Computed values

gas-phase ligand-exchange reaction ReCl5 + Zn(C2H5)2 → Re(C2H5)Cl4 + Zn(C2H5)Cl by ωB97X-D3(BJ) => newly formed Zn–Cl bond distance in product 2 2.11 Å, Zn-Cl Mayer BO (bond formed, product 2) 1.02, Hirshfeld atomic charge of Zn in the second reaction product 0.50 e
gas-phase BCl2CH2CH3 + Zn(C2H5)2 ligand-exchange product complex before dissociation into BCl(CH2CH3)2 and Zn(C2H5)Cl, multiplicity = 1 by ωB97X-D3(BJ) => d(Zn–Cl) for the bond formed by the reaction 2.32 Å, Mayer bond order of the Zn–Cl bond formed in the reaction 0.58